DFT results

rev-vdW-DF2 predicts that Hf on W's site beside an adatom of H in free-standing monolayer 2H-WS2 (remark: the same atoms are lower as another defect; not checked against measurements) has a formation energy when neutral (from hcp Hf, H2 gas and bcc W) of 0.04 eV. r2SCAN+rVV10 gives O on S's site in free-standing monolayer MoS2 (2H) under 4% biaxial tension (remark: not checked against measurements) an E_form (neutral) relative to the isolated O₂ molecule and α-S of -0.82 eV. r2SCAN+rVV10 gives free-standing 2H-WSe₂ monolayer with Sb at the Se site (remark: not checked against measurements) a neutral formation energy referenced to solid Sb and solid Se of 2.37 eV. r2SCAN+rVV10 predicts that substitutional Ti on the Pt site in freestanding 1T-PtSe₂ monolayer (remark: a lower bound, as the guest's own compounds aren't counted; not checked against measurements) has a neutral defect formation energy under Pt-rich conditions, with μ_Ti referenced to hcp Ti of -2.12 eV and a neutral defect formation energy under Se-rich conditions, with μ_Ti referenced to hcp Ti of -3.19 eV. r2SCAN+rVV10 predicts that interstitial vanadium inside the layer in free-standing monolayer 2H-MoTe2 (remark: not checked against measurements) has an E_form (neutral, bcc V reference) of 0.83 eV. HSE06 predicts that substitutional Cu on the Sn site in freestanding 1T-SnS₂ monolayer (remark: a lower bound, as the guest's own compounds aren't counted; not checked against measurements) has a defect formation energy in the neutral charge state, Sn-rich limit, bulk fcc Cu as the Cu reservoir of 2.76 eV and a defect formation energy in the neutral charge state, S-rich limit, bulk fcc Cu as the Cu reservoir of 1.40 eV. r2SCAN+rVV10 predicts that substitutional Ni on the Hf site in freestanding 1T-HfS₂ monolayer (remark: a lower bound, as the guest's own compounds aren't counted; not checked against measurements) has a defect formation energy in the neutral charge state, Hf-rich limit, bulk fcc Ni as the Ni reservoir of 5.67 eV and a defect formation energy in the neutral charge state, S-rich limit, bulk fcc Ni as the Ni reservoir of 0.46 eV. rev-vdW-DF2 predicts that free-standing 2H-MoSe₂ monolayer with Pt at the Mo site (remark: a lower bound, as the guest's own compounds aren't counted; not checked against measurements) has a defect formation energy in the neutral charge state, Mo-rich limit, bulk fcc Pt as the Pt reservoir of 3.87 eV and a defect formation energy in the neutral charge state, Se-rich limit, bulk fcc Pt as the Pt reservoir of 2.03 eV. HSE06 predicts that the Ge-vacancy defect in suspended monolayer GeSe with the puckered, black-phosphorus-like structure (remark: not checked against measurements) has a formation energy when neutral (from diamond-structure Ge) of 0.73 eV, a formation energy of the neutral defect under Ge-rich conditions of 0.73 eV and a formation energy of the neutral defect under Se-rich conditions of 0.37 eV. HSE06 gives Nb substituting for B in free-standing single-layer h-BN (remark: depends on the cell's size; not checked against measurements) an E_form (neutral, ref. bcc Nb and α-B) of 5.95 eV.